Within transition-state theory on optB88-vdW//r²SCAN+rVV10, the reaction Mo(C6H6)2 → C12H11Mo* + H* (by C-H scission) at a full inhibitor layer of acetylacetone (enol) (bound by Hacac → C5H7O2* + ½ H2; 3.3 per nm²) on clean Mo(110) (1.54 nm² supercell, gas pressure 10 Pa) (remark: not checked against measurements; a spectator ligand has slipped on or left its metal; with estimated vibrations) is found to have a log10 of the rate constant of the reaction from the adsorbed state in s⁻¹ (250 °C) of -16.3.
The initial uptake of WCl5 after the inhibitor (dimethylamino)trimethylsilane (100 Pa; a full layer wherever it stays) on clean W(110) surface versus an a-SiO2 surface with 4.1 OH groups per nm² (P_prec = 10 Pa) was studied in transition-state theory on rev-vdW-DF2//r²SCAN+rVV10 (no better than guessing on published processes) (remark: this method missed its lab check on sticking probabilities; first steps on ideal surfaces, not a film's selectivity; one patch of a glass that a learned potential made; the slab has a lower form; this approach missed its lab check on selectivity; uptake on W(110) may be too high), where its log10 of the uptake rate on W(110) over that on SiO2 (250 °C) equals 19.2.